Simulation summary

m-zirconium dioxide, substitutional chromium on the zirconium site (Cr_Zr), N↑ − N↓ equivalent to 3 μB at q = -1 and 4 μB at q = -2 by HISS (remark: one vibration describes it poorly; such values missed their lab check) -> dimensionless Huang–Rhys coupling constant S for the defect relaxing in charge state -1 from its charge -2 geometry 55, effective phonon energy ħΩ in charge state -1, along the -1/-2 configuration coordinate 37 meV, dimensionless Huang–Rhys coupling constant S for the defect relaxing in charge state -2 from its charge -1 geometry 58, effective phonon energy ħΩ in charge state -2, along the -1/-2 configuration coordinate 22 meV
low-density a-InGaZnO4 model with ρ = 5.53 g·cm⁻³, H atom (neighbours Ga at 1.63 Å (which has 3 O), Zn at 1.78 Å (3 O); nearest O at 2.67 and 2.77 Å) at an O vacancy holding two H (charge 0; as two H on metals; the missing O was bonded to 2 In, 1 Ga and 1 Zn; nearest metals Ga at 1.7 Å, Zn at 2.1 Å, In at 2.5 Å, In at 2.8 Å and Ga at 2.9 Å) by HSE06 on r2SCAN geometries (remark: such values missed their lab check, which had only other elements; a learned potential made the glass) -> electric quadrupole coupling constant C_Q of the ²H nucleus 0.088 MHz, electric-field-gradient (EFG) asymmetry η 0.09
gaseous InH3(NMe3), name: trihydrido(trimethylamine)indium by r2SCAN-D4//ωB97X-D3(BJ) (remark: not checked against measurements; the ion is at best metastable; a dipole-bound anion wouldn't show in this basis) -> AEA to a weakly bound anionic complex of fragments -0.11 eV
CH3C(ads) layer on MoSi2(110) (tetragonal phase, Mo/Si-term.), cell cross-section 1.25 nm^2 by RPBE//rev-vdW-DF2 (remark: not checked against measurements; the surface itself rearranges) -> average formation energy per adsorbate with respect to CH4 and H2 gases, 8.8 adsorbates/nm² 2.95 eV, average formation energy per adsorbate with respect to CH4 and H2 gases, 9.6 adsorbates/nm² 3.13 eV, average formation energy per adsorbate with respect to CH4 and H2 gases, 10.4 adsorbates/nm² 3.29 eV
titanium nitride (Fm-3m, #225), Ar at a vacancy trap on the N sublattice by PBEsol on rescaled r2SCAN geometries (remark: not checked against measurements; the small cell strains the interstitial, raising its energy) -> log₁₀(N_vac/N_host) for a trapped Ar fraction of 0.5 at T = 100 °C -84.6, log₁₀(N_vac/N_host) for a trapped Ar fraction of 0.5 at T = 400 °C -46.4, log₁₀(N_vac/N_host) for a trapped Ar fraction of 0.5 at T = 800 °C -28.8
In-Ga-Zn oxide (amorphous, 1:1:4 metal atomic ratio), Zn atom (bonded to 4 O; to 3 O without the defect; 3.87 Å from the defect) at an O vacancy holding one H (charge -1; as H on metal; the missing O was bonded to 1 In, 1 Ga and 2 Zn; nearest metals Zn at 1.6 Å, In at 1.6 Å, Zn at 2.1 Å, Zn at 2.4 Å and Ga at 2.9 Å) by LAK on r2SCAN geometries (remark: such values missed their lab check; a learned potential made the glass; it may ionize in a larger cell; metals trap two of the electrons, and in HSE06 such forms are almost never as stable as charge +1) -> ⁶⁷Zn C_Q 31.8 MHz
Si(nPr)Cl3 adsorbed on bare monoclinic WO3(001), coverage 0.92 per nm², reacted: split into SiC3H7Cl2 (on O and W) and Cl (on W), 1 Si-Cl bond opened by ωB97M-V//r2SCAN+rVV10 (remark: not checked against measurements; other products may be lower) -> E_ads for reactive adsorption from the gas phase (negative if exothermic) -1.24 eV
gaseous IrO2F⁺, doublet, cation of: fluorodioxoiridium by ωB97X-D3(BJ) -> shortest centre–ligand Ir–O bond distance 1.637 Å, largest Ir–O separation between centre and ligand 1.663 Å, Ir–F separation 1.799 Å, smallest F–Ir–O bond angle 115 degrees, largest F–Ir–O bond angle 125 degrees, ∠O–Ir–O 121 degrees
β-phase ZrF4(100), reaction Zr* + 4 F* + 2 H(Me2amd)(g) → Zr vacancy + ZrF2(Me2amd)2(g) + 2 HF(g) (Me2amd = N,N'-dimethylacetamidinate) at a top Zr atom (originally bonded to 6 F), 1.54 nm^2 surface supercell by rev-vdW-DF2//r2SCAN+rVV10 (remark: r2SCAN+rVV10 missed its lab check on which materials etch) -> total reaction energy per atom removed 3.45 eV
adsorption of Pt(acac)2 on hydroxylated α-Al2O3(0001) carrying 15.3 bridging OH per nm², not dissociated, surface concentration 0.73E14 cm-2 by r2SCAN+rVV10 -> Bader charge on the adsorbate (net, positive for electron loss) 0.03 e, adsorbate-induced shift of the vacuum level 0.24 eV
bare Mo(110), reaction Hf(OiPr)4 → C12H27HfO4* + H* (by C-H scission; Hf(OiPr)4 = tetraisopropoxohafnium), 1.54 nm² cell by r2SCAN+rVV10 -> d_TS(C–H) of the bond cleaved in the reaction 1.52 Å, lower bound on the imaginary frequency of the transition state 1102 cm⁻¹, zero-point vibrational energy (ZPVE) correction to the transition-state energy vs separated reactants -0.23 eV
F* on hcp Ru(10-11), one adsorbate per cell, cleaved so that the top layer lies 0.34 Å above the next layer, surface cell of 105 Å² by r2SCAN + Boltzmann transport (remark: this method missed its lab check) -> diffuse scattering fraction 1 - p (0 for specular scattering) 0.616, (ρ_film − ρ_0)·t/2 for a thick film with two identical surfaces, averaged over current directions 5.55 μΩ cm nm, (ρ − ρ_bulk)·d per surface of a thick film, current parallel to [1-210] 5.11 μΩ cm nm, (ρ − ρ_bulk)·d per surface of a thick film, current parallel to [10-1-2] 5.99 μΩ cm nm, σ_d (diffuse scattering, per defect) 9.8 Å², added resistivity × thickness versus the clean surface, scaled to one defect per nm² 0.89 μΩ cm nm
aqueous cleavage of the P-O bond of [P(O)(OH)2-OP(O)2(OH)]⁻ by water, in neat water with 3 additional explicit waters, direct route without adduct formation by ωB97M-V/SMD//B3LYP-D4 (remark: this method missed its lab check) -> ΔG(separated reactants → reactant complex) at 25 °C -18.2 kJ mol⁻¹, Gibbs energy of the transition state relative to the separated reactants (P-O forms and P-O breaks, 25 °C) 100.2 kJ/mol, relative Gibbs energy of the post-reaction complex (25 °C, separated reactants as zero) -41.0 kJ mol⁻¹
tetragonal dimolybdenum nitride (Mo$_2$N) (I4$_1$/amd), silver dopant on a nitrogen site by r²SCAN -> Bader charge on Ag -0.76 e, Ag magnetic moment 0.0 Bohr magnetons, relaxation volume 18.4 Å^3, minimum Ag-Mo distance 2.44 Å, minimum Ag-N distance 2.93 Å
Cs2Cu5Se4 (Cmcm, #63), geometry optimized at the r²SCAN level, axis convention a < c < b by LAK + Boltzmann transport with a constant mean free path (remark: not checked against measurements) -> three-axis average of the transverse orbital MR at a field-mean free path product of 100 T nm 2.6 %, three-axis average of the transverse orbital MR at a field-mean free path product of 1000 T nm 61 %, orbital Δρ/ρ (B ∥ I, three-axis average, Bℓ = 100 T nm) 1.2 %, orbital Δρ/ρ (B ∥ I, three-axis average, Bℓ = 1000 T nm) 16 %
the transition state for diffusion of O into the Si-terminated Mo3Si(110) surface, the most weakly bound atom of an adsorbed layer of 4.4 O atoms/nm² (3 per cell), with the others left on the surface, between its most stable site on the surface and that up to 2.15 Å deep by rev-vdW-DF2 (remark: the saddle leads to a state with a displaced host atom) -> height of the oxygen atom over the uppermost atoms of the pristine surface -0.11 Å, nearest O–Si separation 1.72 Å, nearest O–Mo separation 2.08 Å, distance d_O–O to the nearest neighbouring O of the overlayer 2.57 Å, Bader charge on O -1.39 e
polar orthorhombic (Pca21) Hf0.5Zr0.5O2 with Sc on 6.25% of the cation sites and Ta on 6.25% of the cation sites, mechanically free, single Hf14Zr14Sc2Ta2O64 SQS, monodomain, long axis as 1, polarization as 3, sign of P taken from the fluorite reference by r2SCAN+rVV10 (remark: not checked against measurements) -> stiffness coefficient C44 92 GPa, stiffness coefficient C55 93 GPa, stiffness coefficient C66 133 GPa
gas-phase dissociation InEt(hmds) → InEt + hmds, hmds: bis(trimethylsilyl)amido by r2SCAN-D4//ωB97X-D3(BJ) (remark: not checked against measurements) -> D_0 2.12 eV
In-Ga-Zn oxide (amorphous, 2:1:2 metal atomic ratio), O atom (bonded to 1 In, 1 Ga and 2 Zn; 2.52 Å from the defect) at an O vacancy holding one H (charge -1; as H on metal; the missing O was bonded to 2 In and 2 Zn; nearest metals Zn at 2.0 Å, In at 2.1 Å, In at 2.3 Å, Zn at 2.4 Å and Ga at 2.7 Å) by HSE06 on r2SCAN geometries (remark: such values missed their lab check; a learned potential made the glass; it may ionize in a larger cell; metals trap two of the electrons, and in HSE06 such forms are almost never as stable as charge +1) -> oxygen-17 quadrupolar coupling C_Q 2.90 MHz
gas-phase reaction Ru(chd)(CO)2 + Si(OH)(OSiH3)3 → RuH(OSi(OSiH3)3)(chd)(CO)2, second reactant: a molecular model of a lone silanol; surface modeled: silica; chd: 1,3-cyclohexadiene by ωB97X-D3(BJ) (remark: the path may end in a higher isomer of the product) -> H–O distance in the product (broken bond) 3.68 Å, MBO(H···O) for the cleaved bond in the product 0.00, Ru-H distance in the product (new bond) 1.59 Å, Mayer bond order (MBO) of the newly formed Ru–H bond in the product 0.79, Ru-O distance in the product (new bond) 2.13 Å, Mayer bond order (MBO) of the newly formed Ru–O bond in the product 0.49
the reaction SiI2N(C(CH3)(NCH3))(CH3)* → SiIN(C(CH3)(NCH3))(CH3)* + I* on Si-terminated NiSi2(111) by rev-vdW-DF2 (remark: not checked against measurements) -> reaction energy with each species adsorbed separately -0.39 eV
amorphous indium zinc oxide with an atomic In:Zn ratio of 1:3, Zn atom (bonded to 4 O; 3.54 Å from the defect) at interstitial H (charge +1; as a hydroxyl; nearest metals Zn at 2.3 Å, Zn at 2.4 Å, Zn at 2.5 Å, Zn at 2.6 Å and Zn at 2.7 Å) by r²SCAN (remark: such values missed their lab check; a learned potential made the glass; the sign means little, as η is near 1) -> ⁶⁷Zn C_Q 18.6 MHz, electric-field-gradient (EFG) asymmetry η 0.93
polar o-HfO2 co-doped with cation-site Sc (6.25%) and anion-site F (3.12%), mechanically free, single Hf30Sc2O62F2 SQS, monodomain, long axis as 1, polarization as 3, sign of P taken from the fluorite reference by HSE (remark: not checked against measurements) -> stiffness coefficient C44 96 GPa, stiffness coefficient C55 89 GPa, stiffness coefficient C66 130 GPa
platinum tribromide (R-3, #148) by r2SCAN+rVV10//rev-vdW-DF2 (remark: not checked against measurements) -> harmonic formation enthalpy at 298 K relative to solid Pt and gaseous Br2 at 1 bar -0.540 eV/atom
fcc Rh(111)/C/fcc Rh(111) junction with 12.4 C atoms per nm², layers from bottom to top, close-packed rows in parallel, the two leads related by a twin by r²SCAN (remark: this method missed its lab check; an idealized interface; it has moments that may be an artifact; a lower structure may exist) -> work of separation along the weakest cleavage plane 3.65 J/m²
rutile TiO2, (111) film at +3% biaxial strain, space group Cc, the ideal rutile cell's axes a ≤ b by GGA-PBEsol (remark: the same calculation in PBEsol on the r2SCAN+rVV10 structure missed its lab check) -> electronic contribution to the permittivity along a 6.66, bb component of the electronic dielectric tensor 6.66, high-frequency dielectric constant along c 8.41
amorphous In-Ga-Zn oxide (In:Ga:Zn = 1:1:2), Zn atom (neighbours O at 1.84, 1.91 and 2.01 Å; nearest metal Zn at 2.90 Å; 1.96 Å from the defect) at an O vacancy (charge +1; the missing O was bonded to 2 In and 2 Zn; nearest metals Zn at 2.0 Å, In at 2.1 Å, In at 2.3 Å, Zn at 2.4 Å and In at 3.2 Å) by r²SCAN (remark: a learned potential made the glass; this form is never the stable one in HSE06) -> s-like net spin within the atom's PAW radius 0.006 electrons, p spin population ρ_p inside the atom's PAW sphere 0.018 electrons, n_d↑ − n_d↓ in the atom's PAW sphere 0.017 electrons
copper dialuminide (I4/mcm, #140), isolated 0.99 nm thick (110) slab, 9-layer slab, Al-terminated on both sides, outermost Al–Al interlayer spacing 1.35 Å before relaxation by PBEsol on rescaled r2SCAN geometries (remark: not checked against measurements) -> excess energy with respect to bulk at 0 K with metallic aluminum as the reference for surplus atoms 0.216 eV/atom, E_excess/A_nominal at 0 K (surplus atoms vs. metallic Al) 1.19 J/m²
reaction [Cu(H2O)6]²⁺ + SO4²⁻ ⇌ [Cu(SO4)(H2O)5] + H2O in aqueous solution, ligand, in any protonation state: sulfate by PBE0-D3(BJ)/SMD//B3LYP-D4 with 12 explicit outer waters (remark: the same calculation in ωB97M-V/SMD missed its lab check; the method's mean absolute error on like measurements is 2.2 log units) -> decadic logarithm of the complexation constant at 25 °C 6.6
amorphous In-Ga-Zn oxide (In:Ga:Zn = 4:2:3), Zn atom (bonded to 4 O; to 5 O without the defect; 2.93 Å from the defect) at an O vacancy holding one H (charge -1; as H on metal; the missing O was bonded to 1 In, 1 Ga and 2 Zn; nearest metals Ga at 1.7 Å, Zn at 2.1 Å, In at 2.5 Å, Zn at 2.9 Å and Zn at 3.5 Å) by r²SCAN (remark: not checked against measurements; a learned potential made the glass; it may ionize in a larger cell; metals trap two of the electrons, and in HSE06 such forms are almost never as stable as charge +1; without the cell's charged background, about 0.2 eV higher per unit of positive charge; with the core hole its sign may differ) -> Zn 1s binding energy shift in the initial-state approximation, relative to the Zn mean in the pristine film 0.07 eV, initial-state Zn 1s core-level binding energy shift relative to the same atom in the defect-free structure 0.21 eV
gallium nitride, substitutional sodium on the gallium site (Na_Ga), spin-3/2 defect with charge +1 in a roughly C_3v configuration by HSE -> N↑ − N↓ summed over all Ga atoms -0.07 electrons, N↑ − N↓ summed over all N atoms 3.00 electrons, N↑ − N↓ summed over all Na atoms 0.07 electrons
elementary step COH* → OH* + C* on the Ni termination of δ-Ni2Si(100) in the b < a < c cell setting by rev-vdW-DF2 (remark: not checked against measurements) -> reaction energy with each species adsorbed separately -0.39 eV